Computed values

Within r²SCAN+rVV10, an adatom of K on free-standing monolayer 1T-HfS2 (remark: depends on the cell's size; not checked against measurements) is found to have a binding energy of the free neutral atom to the sheet (positive if bound) of 2.88 eV.
Within rev-vdW-DF2, Br adatom overlayer on Hf/N-terminated HfN(100) (supercell area of 1.03 nm²) (remark: the program warned about an electronic state) is found to have a Φ(θ = 8.8 nm⁻²) of 5.44 eV and an average QTAIM (Bader) charge per adsorbate at 8.8 nm⁻² of -0.52 e.
Within ωB97M-V//ωB97X-D3(BJ), gaseous RhF2Cl⁻ (doublet, anion of: chlorodifluororhodium) (remark: a ground state's spin is unsure) is found to have a quartet-state electronic energy with respect to the doublet state of 0.14 eV.
Within optB88-vdW//r²SCAN+rVV10, the reaction [C5H7O2]* + AlMe2(OiPr) → Me* + [C5H7O2]AlMe(OiPr)* (AlMe2(OiPr) = isopropoxodimethylaluminium) at a full inhibitor layer of acetylacetone (enol) (bound by Hacac + OH* → C5H7O2* + H2O; 3.6 per nm²) on amorphous Al2O3 surface bearing 7.2 OH groups per nm² (surface cell area 1.11 nm²) (remark: not checked against measurements; a higher saddle may lie on the way; an unconfirmed saddle; one patch of a glass that a learned potential made; the slab has a lower form) is found to have an apparent activation energy relative to the separated reactants of 0.57 eV and an activation energy E_a referenced to the adsorbed state of 2.30 eV.
Within PBE0-D3(BJ), gaseous YCl3(thf) (thf: tetrahydrofuran) is found to have a molecular dipole of 7.45 D, a highest occupied molecular orbital (HOMO) energy of -8.39 eV, a theoretical E_gap (HOMO-LUMO) of 7.58 eV, a ZPVE of 320.4 kJ mol⁻¹, a S°(298 K) of 493 J/(mol K) and a strongest infrared absorption peak, harmonic wavenumber of 361 cm^-1.
An O atom (bonded to H and C, and to Ti of the surface) of intact adsorbed CF3COOH on clean (100) surface of TiN (surface coverage 0.86 nm⁻²) was studied in r²SCAN on r²SCAN+rVV10 geometries (remark: at best metastable, as a reacted form is lower), where its ground-state Bader charge of O equals -1.15 e, its Q_Bader of O (final state, incl. core-hole charge) equals -0.85 e and its adsorbate Bader electron gain in the core-hole state (overstates charge transfer) equals 0.58.
Se on O's site in InGaZnO4 (P2/m) (with its cations ordered, on the O site with 1 Ga + 3 In neighbours at a mean 2.15 Å, net spin 0 μB at charge +6 and 1 μB at charge +5, in a metastable form at charge +6) was studied in HSE06 hybrid DFT (remark: it has rearranged away from the named sites; the same atoms are lower as another defect; a lower electronic state was found; one charge is never the lowest (negative U); an unsure charge correction; one vibration describes it poorly; from an extrapolated curve; such barriers missed their lab check, and real ones can be far lower), where its height of the crossing point above the initial-state minimum in the configuration coordinate diagram, electron capture at q = +6 equals 0.02 eV, its Marcus activation energy for electron capture by the defect in charge state +6 equals 0.02 eV and its nonradiative hole capture barrier in the Marcus approximation, charge state +5 before capture equals 0.21 eV.
Within transition-state theory on rev-vdW-DF2//r²SCAN+rVV10, butyl(dimethylamino)dimethylsilane adsorbed on amorphous SiO2 with 4.1 OH per nm² (1.45 nm² cell, gas at 10 Pa) (remark: not checked against measurements; one patch of a glass that a learned potential made; the slab has a lower form) is found to have a log10 θ_eq of the intact molecule at 250 °C, neglecting reactions of -4.8.
the gas-phase dissociation AlH2(CF3) → AlH(CF3) + H was studied in CCSD(T)//ωB97X-D3(BJ) (remark: not checked against measurements), where its 0 K bond dissociation energy equals 3.60 eV.
H interstitial near the amorphous Al2O3/amorphous In3GaZn2O8 interface (amorphous Al2O3 layer, 0.2 Å away from interface 2, bonded to 1 oxygen when the charge is +1 and to 1 gallium when it is -1) was studied in HSE06 hybrid DFT (remark: one site in one model; one charge is only metastable; the H stays a proton, with its electrons on the stack's own atoms; its depth differs with its charge; this method missed its lab check), where its defect level (+1/0) above E_V of a-In3GaZn2O8 equals 4.71 eV, its depth of the (+1/0) defect level below the conduction band edge of amorphous In3GaZn2O8 equals -2.44 eV, its defect level (+1/0) above E_V of a-Al2O3 equals 5.21 eV and its depth of the (+1/0) defect level below the conduction band edge of amorphous Al2O3 equals 0.23 eV.
Within PBEsol on r²SCAN+rVV10 geometries, the (11-20) 180° domain wall in wurtzite Al0.833Sc0.083Y0.083N (armchair 180° wall, one random site decoration, 240 sites) (remark: not checked against measurements) is found to have a domain wall formation energy (DWE) of 236 mJ/m² and a mean ΔE_DW,mig (flat wall, single step) of 212 mJ/m².
Within LC-ωPBE-D3(BJ)/SMD//B3LYP-D4 with no outer waters, the aqueous conversion of [Ni(C4H4O5)(H2O)5] (octahedral, triplet, ligand bound by 1 carboxyl O, protonated at alcohol O) to [Ni(C4H4O5)(H2O)4] (octahedral, triplet, ligand bound by 1 alcohol OH and 1 carboxyl O, protonated at coordinated alcohol O) (balanced by liquid water; ligand, in any protonation state: L-malate) (remark: not checked against measurements) is found to have a standard Gibbs free energy change at 25 °C of 1.3 kJ mol⁻¹.
the dissociation of adsorbed COOH into adsorbed COH and O on Ir(111) was studied in rev-vdW-DF2, where its d(O–C) at the transition state for the bond being cleaved equals 1.87 angstrom, its magnitude of the imaginary frequency at the transition state in the rigid-slab approximation equals 500 cm^-1, its q_Bader(ads) at the TS equals -0.67 e and its zero-point energy correction to the forward activation energy equals -0.09 eV.
Within DD-PBE0, interstitial O2 in a-InGaZnO with In:Ga:Zn = 3:2:1 (next to a cavity, relaxed structure at charge 0: triplet O2 bound to In through one O at 2.63 Å, second O not metal-bound, E_F at CBM, vs. O2(g)) (remark: a learned potential made the glass; not checked against measurements, and a related check on crystals missed; without dispersion; one site in one model) is found to have a formation energy in charge state 0 of 0.99 eV, a formation energy in charge state -1 of -0.40 eV and a formation energy in charge state -2 of -0.91 eV.
A Ga atom (bonded to 4 O at 1.82 to 1.93 Å) in amorphous indium gallium zinc oxide with an atomic ratio of In:Ga:Zn = 1:3:2 (no defects, quench #4) was studied in r2SCAN meta-GGA (remark: such values missed their lab check; a learned potential made the glass), where its quadrupole interaction constant C_Q of the ⁷¹Ga nucleus equals 20.0 MHz and its EFG tensor asymmetry equals 0.40.
Within HSE06 hybrid DFT, Sr at the Al position in wurtzite aluminium nitride (P63mc) is found to have a Sr–N nearest-neighbour bond length for charge +2 of 2.28 angstrom, an off-centre displacement of the Sr atom at charge +2 of 0.14 angstrom, a Sr–N nearest-neighbour bond length for charge +1 of 2.28 angstrom, an off-centre displacement of the Sr atom at charge +1 of 0.16 angstrom, a Sr–N nearest-neighbour bond length for charge 0 of 2.27 angstrom and an off-centre displacement of the Sr atom at charge 0 of 0.14 angstrom.